The (11-20) surface of Ti2CSn MAX phase (6.3 Å film) was studied in DFT (PBE), where its γ_surf equals 2.02 J/m^2.
The (1 0 0) surface of ε-Ag3Sn in Pmmn, #59 (4.9 Å film) was studied in PBE+D3(BJ) (remark: doubtful: it includes the strain energy of another functional's geometry), where its γ_surf equals 1.05 J/m^2.
The (0 1 0) surface of SrTaNO2 in Pmc21, #26 (5.7 Å film) was studied in DFT (PBE) (remark: doubtful: it includes the strain energy of another functional's geometry), where its γ_surf equals 1.25 J/m^2.
Within DFT (PBE), the (0 0 1) surface of Te in Pm-3m, #221 (6.4 Å film) is found to have a γ_surf of 0.22 J/m^2.